With HSE06+D3(BJ), we obtain for KrF3 (#14) a computed direct band gap of 4.962 eV.